With r2SCAN+SOC, we obtain for a neutral Si monovacancy (VSi) (site 2 of 3) in Sr₃La₃Si₄ in C2, #5 (30-atom supercell) a near-Fermi-level density of states (DOS, window half-width ≈ 0.4 eV) of 0.518 states/eV per atom.

Calculations on the (001) surface of Mg2Y in I41/amd (6.9 Å film) with SevenNet-0 (machine-learned potential) yield a surface energy σ of 0.65 J m-2.

Calculations on Sn at the Tl position (SnTl) in PdTl₂Cl₆ in Fm3̄m, #225 (site fraction 1/8) with HSE06 yield a computed widest band gap in the vicinity of the Fermi level of 1.708 eV and a computed energy gap between occupied and unoccupied states of 0.000 eV.

With r2SCAN+SOC, we obtain for Y₂PdGe(001) surface in P2₁/m, #11 (14.5-Å-thick slab) an E_vac − E_F of 2.44 eV.

Calculations on Li at the Co position (LiCo) in delafossite PdCoO₂ (site fraction 1/7) with r2SCAN+rVV10 (remark: doubtful) yield a net spin magnetisation per cell of 1.023 μB.

Calculations on Au₇In₆Sb₂(101̄0) surface in P3̄m1, #164 (7.9-Å-thick slab) with r2SCAN yield an E_vac − E_F of 4.49 eV.

With r2SCAN, we obtain for H at the O position (HO) (site 1 of 3) in Sr₂Zr₃O₈ in C2/m, #12 (site fraction 1/16) a ΔE_sub of 6.02 eV.

Calculations on a neutral Zn vacancy (site 1 of 4) in Mg3Zn4S2Se5 in R3m (42-atom cell) with SOGGA11 (remark: doubtful) yield a net spin magnetisation per cell of 0.230 μB and a largest atomic spin magnetic moment of 0.046 μB.

With HSE06, we obtain for KMg₂Cd₂As₃(112̄0) surface in R3̄m, #166 (6.6-Å-thick slab) an electron affinity (EA) of 3.54 eV.

Calculations on LiTl2FeF6 in Fm-3m with PBEsol+U yield a largest atomic spin magnetic moment of 4.243 μB.

Calculations on VAl₅(101̄0) surface in P6₃22, #182 (8.4-Å-thick slab) with PBEsol yield a surface energy σ of 1.85 J m-2.

Calculations on Te at the Br position (TeBr) in BaH₅O₃Br in P4/nmm, #129 (site fraction 1/4) with rVV10 yield a net spin magnetisation per cell of 1 μB and a largest atomic spin magnetic moment of 0.683 μB.

Calculations on S at the Br position (SBr) in RbAgH₂Br₄ in I222, #23 (site fraction 1/16) with r2SCAN+D4 (remark: doubtful: the result may have an error that comes from the set-up or the analysis) yield a largest atomic spin magnetic moment of 0.168 μB.

Calculations on S substituting for Se (site 2 of 2) in NaCrSe2 in R3m (1 in 14) with r2SCAN+rVV10 yield a net spin magnetisation per cell of 21 μB and a largest atomic spin magnetic moment of 3.085 μB.

With PBEsol+DMFT, we obtain for Sb at the Ti position (SbTi) in corundum-type dititanium trioxide in R3̄c, #167 (site fraction 1/16) a largest screened d-shell local moment in the paramagnetic phase of 0.395 μB and a max. instantaneous d moment of 1.414 μB.

Calculations on Pt2B in P63/mmc with LDA yield a near-Fermi-level density of states (DOS, window half-width ≈ 0.4 eV) of 0.503 states/eV per atom.

Calculations on Zr at the Hf position (ZrHf) (site 3 of 3) in Hf₃NbMo₂N₆ in R3, #146 (site fraction 1/12) with AM05 yield a near-Fermi-level density of states (DOS, window half-width ≈ 0.4 eV) of 0.285 states/eV per atom.

Calculations on Gd at the Ca position (GdCa) in calcium pyrotantalate in Fd3̄m, #227 (site fraction 1/8) with PBEsol yield a lattice parameter along the a axis of 10.41 Å, an average distance from the impurity site to the 2 nearest atoms of 2.217 Å and a relative change in volume per atom of 0.053 %.

With DD-RSH-CAM, we obtain for Gd2GeO5 in P21/c a computed widest band gap in the vicinity of the Fermi level of 6.794 eV, a computed energy gap between occupied and unoccupied states of 6.794 eV and a largest atomic spin magnetic moment of 6.983 μB.

With PBEsol, we obtain for TiV₂C₂ in Immm, #71 a near-Fermi-level density of states (DOS, window half-width ≈ 0.4 eV) of 0.435 states/eV per atom.

With r2SCAN+D4, we obtain for InGa₆P₇ in P1, #1 a computed widest band gap in the vicinity of the Fermi level of 1.871 eV and a computed energy gap between occupied and unoccupied states of 1.871 eV.

Calculations on La₂ScAlO₆ in R3̄, #148 with HSE06 yield a computed band gap of 6.20 eV.

Calculations on a 2D sheet of Ga₂SeS in Imm2, #44 (thickness 1 layer) with r2SCAN+D3(BJ) yield an average nearest-neighbour interatomic distance of 2.362 Å, a geometric thickness (center to center of the outermost atoms) of 4.834 Å, a lattice parameter along the a axis of 3.665 Å and a lattice parameter b of 6.336 Å.

With r2SCAN, we obtain for La₄Ir₃RhAu₂ in Cm, #8 a ΔE_f of -0.76 eV per atom.

Calculations on potassium trifluoromanganate(001) surface in P2₁/m, #11 (8.8-Å-thick slab) with PBEsol (remark: not the ground state) yield a net magnetization of 1.00 Bohr magnetons per atom.

Calculations on Ru₈Al₁₅Sb in C2, #5 with LDA yield a computed widest band gap in the vicinity of the Fermi level of 0.323 eV and a computed energy gap between occupied and unoccupied states of 0.000 eV.

With r2SCAN, we obtain for Bi at the Zn position (BiZn) in Ca₅ZnO₆ in C2/m, #12 (site fraction 1/4) a lattice parameter along the a axis of 5.848 Å, a lattice parameter b of 10.11 Å, a lattice parameter c of 5.853 Å, an average distance from the impurity site to the 6 nearest atoms of 2.409 Å and a relative change in volume per atom of 3.975 %.

With rSCAN, we obtain for RuAsTe in P21/c (remark: doubtful: it includes the strain energy of another functional's geometry) a ΔE_f of -0.47 eV per atom.

With HSE06, we obtain for a neutral Pd monovacancy (VPd) (13-fold site) in La₂Rh₂Pd₄B in P4/mmm, #123 (36-atom supercell) a near-Fermi-level density of states (DOS, window half-width ≈ 0.4 eV) of 0.158 states/eV per atom.

With r2SCAN, we obtain for neutral Rh on the Mo site (RhMo) in WMoRh₂ in Pmm2, #25 (32-atom supercell) a mean outward relaxation of the nearest neighbours around the defect of -0.011 Å and a max. displacement of host atoms of 0.034 Å.

Calculations on a neutral Al monovacancy (VAl) (next to 5 Al, 8 Cu and 1 Ti) in TiCu₇Al₅ in C2, #5 (26-atom host supercell, chemical potentials taken from the elemental phases) with PET-MAD-S 1.6 (machine-learned potential) yield an E_f of 2.23 eV.

With PBEsol, we obtain for Rb₂NaMnH₆ in P3̄m1, #164 (remark: without LO-TO splitting) a maximum zone-center phonon frequency (no LO-TO splitting) of 1578 cm⁻¹.